Simulation summary

r2SCAN gives a neutral C interstitial in Zr4NiGe (I422) (24-atom cell, from the pure elements) a defect formation energy of -0.5 eV.

MS0 gives Pd2CuAl (I4/mmm) a density of states within about 0.2 eV of the Fermi level of 0.231 states/eV per atom and a mean Fermi velocity of 10.18 10⁵ m/s.

N12-SX predicts that a (101)-oriented Cs2TeCl4Br2 surface (I4/mmm) (12.2 Å thick film) has a calculated smallest direct gap of 3.337 eV.

r2SCAN+SOC predicts that Sn substituting for Mo (next to 3 C and 3 N) in Mo3RuC2N2 (P-3m1) (1 in 12) has a density of states within about 0.4 eV of the Fermi level of 0.559 states/eV per atom.

PET-MAD-S 1.6 (machine-learned potential) gives NbVMo2 (Fm-3m) a volume of 16 Å³/atom.

WC predicts that N_O (2-fold site) in CaGa2As2O7 (R32) (substitution level 1/21) (remark: doubtful) has a calculated widest gap near the Fermi level of 2.596 eV.

r2SCAN gives Au_Zn in Ag2ZnCl4 (I-4) (substitution level 1/5) a net spin moment of the cell of 1 μB and a largest spin moment on one atom of 0.244 μB.

r2SCAN predicts that the (110) surface of SrMgLaIn (F-43m) (8.4 Å film) has a mean distance to the nearest neighbour of 3.395 Å, a distance between the film's outermost nuclei of 6.192 Å and a shortest distance between two atoms of 3.333 Å.